aluminum arsenide, (Si<sub>Al</sub> + H<sub>i</sub>) complex, charge 0, C3v symmetry, local vibrational mode: the highest of 2, mainly a stretch of Si-H / r2SCAN meta-GGA / mode kinetic energy fraction on the defect H: 0.97 / mode kinetic energy fraction on the defect Si: 0.03 / angle between ⟨111⟩ and the displacement of the defect H atom: 0 deg